- LiMnF4 (#14): r²SCAN computed E_g 1.7 eV
- Li2OsF6 (#136): r²SCAN computed E_g 0.9 eV